[GGA-PBEsol] LiAg2NbSe4 in P-42m: effective mass of electrons = 1.10 mₑ
[HSE06 hybrid DFT] Si4C3Ge in I-42m, +1% uniaxial strain along [110]: calculated band gap E_g = 0.75 eV